DFT results

Task: estimate the r2SCAN+rVV10 result for Sc6Sn2O (Fm-3m).
Answer: largest site-resolved magnetic moment 0.33 μ_B, magnetisation μ_0M 0.29 T, spin polarization ratio at the Fermi energy (absolute value) 27 % and energy of the lowest non-ferromagnetic order relative to the ferromagnetic state 10 meV per magnetic atom

Q: What does HSE06+D3 give for Li2PbGeO4 (I-42m)?
A: The theoretical E_gap is 3.87 eV.